cubic CaF2, V_Ca-mediated Mg_Ca diffusion, path: the lowest for long-range travel, charge -2 by DD-r2SCAN (remark: not checked against measurements) → diffusion barrier 1.79 eV, activation volume for migration (positive when the barrier increases with pressure) 11.8 Å3, strain derivative of the migration barrier for biaxial strain in the (001) plane (tensile positive), minimum over orientations -181 meV/%, highest slope of migration energy vs. tensile biaxial strain in the (001) plane among hop orientations 0 meV/%, lowest (signed) strain coefficient of the migration energy among orientations, under uniaxial tension along [110] -85 meV/%, maximum strain derivative of the migration barrier over orientations, uniaxial stress along [110] (tensile strain positive) 85 meV/%
OH-terminated amorphous SiO2 (4.1 OH nm⁻²), band of the umbrella of CH3 bonded to O (2 modes per cell) at the reacting site after the step O-H* + O-Hf(OMe)3* → (O)2Hf(OMe)2* + MeOH (earlier: Hf(OMe)4 monomer binds at O-H and loses OMe as MeOH), supercell cross-section 1.5 nm² by r2SCAN+rVV10 (remark: such values missed their lab check in r2SCAN+rVV10; one small patch, and a learned potential made the glass; the product may have lower forms) → harmonic wavenumber of the lowest mode in the band 1468 1/cm, highest harmonic frequency in the band 1474 1/cm
clean Ru(0001), band of the in-plane vibration of H bonded to three Ru (mixed with the up-and-down vibration of H bonded to three Ru; the higher in wavenumber of 2 such; one mode per cell) at the reacting site after the step C5H5* → C5H4* + H* (earlier: Cp is adsorbed alone), supercell cross-section 1.0 nm² by rev-vdW-DF2 (remark: such values missed their lab check in r2SCAN+rVV10; the product may have lower forms) → harmonic wavenumber 792 1/cm
wurtzite-structure AlN containing 16.7 at.% calcium and 16.7 at.% titanium relative to total cations, uniform switching path through layered-hexagonal, (0001) film, ε_biax = +3%, one quasirandom Al32Ca8Ti8N48 cell by HSE06 on r2SCAN+rVV10 geometries → theoretical bandgap (at the transition state) 1.47 eV
beta-Ga2O3 (C2/m, no. 12), point defect Rh_Ga, charge +1, spin 1/2, on the Ga site with 6 O at a mean 2.00 Å, about Cs symmetry, nucleus: Ga with 6 O at 1.92 to 2.13 Å, 3.12 Å from the atom with the most spin, mean of 2 alike by r2SCAN on HSE06 geometries (remark: the isotropic part lacks core polarization; in a test radical the isotropic part was over 25% off the all-electron value) → isotropic hyperfine parameter a(⁶⁹Ga) 13.5 MHz, dipolar hyperfine coupling T(⁶⁹Ga) (A∥ = A_iso + 2T) 1.10 MHz
monoclinic HfO2 (P2_1/c, no. 14), nearest-neighbor H_i–Nb_Hf pair, spin state with total moment 1 μB for defect charge -1 and 2 μB for defect charge -2, metastable form of the defect at charge -1 by DD-r2SCAN (remark: the pair isn't bound at some charges; such barriers missed their lab check, and real ones can be far lower) → classical activation energy for electron capture at charge -1, from the CC diagram 0.06 eV, activation barrier for capture of an electron at charge -1, Marcus model 0.06 eV
AlN (aluminum nitride), nearest-neighbor Hf_Al–B_Al pair, charge +1, C1 symmetry, local vibrational mode: the highest of 2, mainly a stretch of N-B, in a phonon gap by RPBE at r2SCAN's lattice (remark: its lab check passed, but had no case like this) → harmonic wavenumber 620 1/cm
amorphous InZnO_x (In/Zn = 5/1), In atom (bonded to 6 O; 2.61 Å from the defect) at interstitial H (charge -1; as a hydroxyl; nearest metals In at 2.5 Å, In at 2.6 Å, In at 2.6 Å, In at 2.8 Å and In at 2.9 Å) by LAK on r2SCAN geometries (remark: such values missed their lab check, which had only other elements; a learned potential made the glass; it may ionize in a larger cell; metals trap two of the electrons, and in HSE06 such forms are almost never as stable as charge +1) → ¹¹⁵In NQCC (C_Q) -118 MHz
layered hexagonal (held flat) AlN with Mg on 6.25% of the cation sites and Mo on 2.08% of the cation sites, stress-free, one quasi-random Al44Mg3MoN48 cell by r2SCAN+rVV10 → average volume per cation 19.72 Å3, unit-cell c/a ratio 1.257
interstitial O atom near the interface of Al2SiO5 with GaN(0001), 0.0 Å into the amorphous Al2SiO5 from interface 2, the N face, (000-1), of GaN against Al2SiO5, bonded to 1 Al + 3 Ga at charge +2, bonded to 1 Ga + 2 Si at charge -2, Fermi level at the VBM of GaN, against O2 molecules by HISS (remark: one site in one model; includes a wider rearrangement of the stack; the defect moves or rebonds away from this site; its depth differs with its charge; not checked against measurements) → formation energy of the +2 charge state -4.05 eV
a single Mg adatom on Al(111) by r2SCAN+rVV10 (remark: this method missed its lab check on barriers) → E_a for hopping along the fast-diffusion direction 0.032 eV
Ge(OH)3-SiH3 cluster model of SiGe at the third transition state of germanium–silicon bond scission by NH2O⁻ in water, 3 further explicit waters, etchant at 1 mol/L, associative path; at this point: H transfer by ωB97M-V/SMD//B3LYP-D4 → IAO charge on the central Ge atom 1.74 e, IAO partial charge of the leaving silicon atom -0.04 e
H interstitial in amorphous In2O3, 180-atom model no. 7 by DD-PBE0 + transition-state theory with r2SCAN prefactors (remark: a learned potential made the glass; the activation energy is too high, to judge by measurements) → activation energy of diffusion for the defect in the +1 charge state, 100–400 °C 1.09 eV, Arrhenius pre-exponential of the diffusivity as log10(D_0 in cm²/s), q = +1, T = 100–400 °C -2.4
OsAl (Pm-3m), Si on Al's site by RPBE on r2SCAN geometries (remark: not checked against measurements) → defect formation energy of dissolved Si, chemical potentials fixed by bulk Si and bulk Al -0.23 eV
Ti (P6_3/mmc, no. 194), Ti-site Os at the energy barrier top for 1/3[-12-10] shear on (10-10) by r2SCAN (remark: this method probably overstates the magnetism) → nearest-neighbor distance of Os on the site nearest the fault plane 2.474 Å, shortest bond length of Os in the bulk-like region away from the fault 2.567 Å
bare amorphous Al2O3, etch step NF3(g) → 2 F (each on 1 Al) + NF (on 2 Al and 2 O), with the surface's Al-O formed, and Al-O parted (NF3 breaking its N-F bond), 1.11 nm² cell by transition-state theory on r2SCAN+rVV10 (remark: not checked against measurements; one patch of a glass that a learned potential made) → log10 of the rate of passage through the TS in s⁻¹ per free site from the gas-phase reactant at 1 Torr and 250 °C 4.5, log10 of the rate of passage through the TS in s⁻¹ per free site from the gas-phase reactant at 1 Torr and 600 °C 3.5, log10 of the forward rate constant (s⁻¹) at 25 °C, starting from the adsorbed reactant 10.4, log10 of the forward rate constant (s⁻¹) at 250 °C, starting from the adsorbed reactant 11.3, log10 of the forward rate constant (s⁻¹) at 600 °C, starting from the adsorbed reactant 11.8
clean TiN(100), N atom (in C4H12NSi; bonded to 2 C and Si, and to Ti of the surface) of the adsorbed product of the step SiH2(NEt2)2 → SiH2(NEt2)* + NEt2*, adsorbed at a surface density of 0.86 × 10¹⁴ per cm² by r2SCAN ΔSCF on r2SCAN+rVV10 geometries (remark: its lab check passed, but had no case like this; the program warned about the relaxation's electronic state; the product may have lower forms) → N 1s initial-state shift vs. the substrate line 1.34 eV
amorphous mixed oxide of indium, gallium and zinc in the atomic proportions 2:3:1, In atom (bonded to 5 O; to 4 O without the defect; 2.62 Å from the defect) at interstitial H (charge +1; as a hydroxyl; nearest metals Zn at 2.3 Å, Ga at 2.6 Å, In at 2.6 Å, In at 2.7 Å and Ga at 2.9 Å) by LAK on r2SCAN geometries (remark: such values missed their lab check, which had only other elements; a learned potential made the glass) → ¹¹⁵In NQCC (C_Q) -217 MHz
amorphous GaZnO_x (Ga/Zn = 1/1), O atom (bonded to 1 Ga and 2 Zn; 3.99 Å from the defect) at an O vacancy holding one H (charge +1; as H on metal; the missing O was bonded to 2 Ga and 1 Zn; nearest metals Ga at 1.8 Å, Ga at 1.9 Å, Zn at 2.6 Å, Zn at 2.9 Å and Ga at 3.3 Å) by r2SCAN (remark: not checked against measurements; a learned potential made the glass; without the cell's charged background, about 0.2 eV higher per unit of positive charge; with the core hole its sign may differ) → O 1s binding energy shift in the initial-state approximation, relative to the O mean in the pristine film -0.11 eV, initial-state contribution to the O 1s binding energy shift, referenced to the same atom with no defect present -0.10 eV
(001)-oriented polar orthorhombic ZrO2 (space group Pca2_1) between short-circuited titanium-terminated TiN(111) electrodes, 8 cation planes thick, rock-salt TiN strained to fit the film, abrupt single-domain model, polarization counted from cubic fluorite, with 1/2 O removed and 1/2 N added for each outermost cation at its top interface, polarized away from the top interface by TASK on r2SCAN+rVV10 geometries (remark: the same calculation in HSE06 missed its lab check; a band edge is near the Fermi level in r2SCAN+rVV10, so carriers may spill into the film; electrons in the film probably pin an interface's barrier) → electron injection barrier at the electrode from which the polarization points away 1.16 eV, Φ_n (P pointing toward the interface) 0.19 eV, Schottky barrier for holes Φ_Bp (P away from the contact) 3.97 eV, Φ_p (P pointing toward the interface) 4.94 eV
antipolar orthorhombic (Pbca) ZrO2 with La on 6.25% of the cation sites and Nb on 6.25% of the cation sites, clamped to the polar phase's (001) plane at -2% biaxial strain, in its own lowest orientation, one quasi-random Zr28La2Nb2O64 cell by r2SCAN+rVV10 → O effective coordination number 3.3, mean interatomic distance from O to its bonded neighbors 2.146 Å
ordered Hf0.5Zr0.5O2 (Pc, no. 7), point defect W_Hf, spin-1/2 center of approximate C1 symmetry in the +1 charge state, polar o-phase, Hf and Zr ordered on alternate (001) planes by HSE06 → total hafnium spin population 0.01 electrons, total oxygen spin population 0.21 electrons, total tungsten spin population 0.75 electrons, total zirconium spin population 0.03 electrons
Au (Fm-3m, no. 225), vacancy-mediated migration of molybdenum, substitutional on the Au site, paired with V_Au by optB86b-vdW on r2SCAN geometries → m_Mo, lowest-energy state 1.35 Bohr magnetons
ScF3(100), fivefold site, ligand transfer F* + Ga(CH3)3 → CH3* + GaF(CH3)2, which hands CH3 to a top Sc atom (originally bonded to 5 F), 1.62 nm^2 surface supercell by r2SCAN+rVV10 (remark: not checked against measurements) → adsorption energy of the reactant in the initial state, negative when bound -1.44 eV, reaction energy ΔE = E(separated products) − E(separated reactants) 1.41 eV, reaction energy to the adsorbed products, referenced to the separated reactants, excluding desorption -0.43 eV, E_des of the gaseous product 1.85 eV